r²SCAN+rVV10 predicts that the AlGaN2(100) [wurtzite (11-20)]/gallium phosphide (110) interface has an interfacial work of separation of 1.39 J m-2, a shortest nearest-neighbor distance across the interface of 1.79 Å and a dipole-induced potential shift at the interface of -0.327 eV. r²SCAN+rVV10 predicts that the tantalum borate (100)/zinc orthostannate (101) [spinel (111)] interface has an interfacial work of separation of 1.11 J m-2, a shortest nearest-neighbor distance across the interface of 1.93 Å and a dipole-induced potential shift at the interface of 1.22 eV. r²SCAN+rVV10 predicts that the strontium sulfide (100)/iron diselenide (101) interface has an interfacial work of separation of 0.597 J m-2, a shortest nearest-neighbor distance across the interface of 3.11 Å and a dipole-induced potential shift at the interface of -0.992 eV. r²SCAN+rVV10 predicts that the MgCu2(111)/sodium bromide (100) interface (remark: this method failed a lab check: work of separation) has an interfacial work of separation of 0.487 J m-2. r²SCAN+rVV10 predicts that the sodium magnesium fluoride (001)/Ca2Ga2O5(010) interface has an interfacial work of separation of 1.68 J m-2, a shortest nearest-neighbor distance across the interface of 1.94 Å and a dipole-induced potential shift at the interface of -0.527 eV. r²SCAN+rVV10 gives the lithium fluoride (100)/Ba2PdF6(100) interface an interfacial work of separation of 0.402 J m-2, a shortest nearest-neighbor distance across the interface of 1.87 Å and a dipole-induced potential shift at the interface of 0.0759 eV. r²SCAN+rVV10 gives the titanium(10-10)/silicon carbide (110) (F-43m) interface (remark: this method failed a lab check: work of separation) an interfacial work of separation of 4.40 J m-2. r²SCAN+rVV10 predicts that the calcium fluoride (110)/potassium chloride (110) interface has an interfacial work of separation of 0.369 J m-2, a shortest nearest-neighbor distance across the interface of 2.57 Å and a dipole-induced potential shift at the interface of -0.524 eV. r²SCAN+rVV10 gives the tantalum diboride (0001)/hexagonal gallium nitride (10-10) interface (remark: this method failed a lab check: work of separation) an interfacial work of separation of 3.87 J m-2. r²SCAN+rVV10 predicts that P63mc GaN(11-20) on Cmc21 Ge2ON2(110) has an interfacial work of separation of 2.89 J m-2, a shortest nearest-neighbor distance across the interface of 1.85 Å and a dipole-induced potential shift at the interface of -0.239 eV. r²SCAN+rVV10 predicts that the indium(001)/cadmium telluride (100) interface (remark: this method failed a lab check: work of separation) has an interfacial work of separation of 0.473 J m-2. r²SCAN+rVV10 predicts that the gold(I) bromide (001)/monoclinic zirconia(111) interface has an interfacial work of separation of 0.268 J m-2, a shortest nearest-neighbor distance across the interface of 3.02 Å and a dipole-induced potential shift at the interface of -0.264 eV.